Calculated properties

formula & system & theory & remark & ¹⁷O quadrupole coupling constant (C_Q) [MHz] \\
\hline
amorphous indium gallium zinc oxide with an atomic ratio of In:Ga:Zn = 5:1:6 & O atom (bonded to 1 In and 3 Zn; 3.28 Å from the defect) at an O vacancy (charge +2; the missing O was bonded to 1 In, 1 Ga and 2 Zn; nearest metals Zn at 1.9 Å, Zn at 2.2 Å, Ga at 2.4 Å, In at 2.6 Å and Zn at 3.1 Å) & LAK on r2SCAN geometries & such values missed their lab check; a learned potential made the glass & -2.23 \\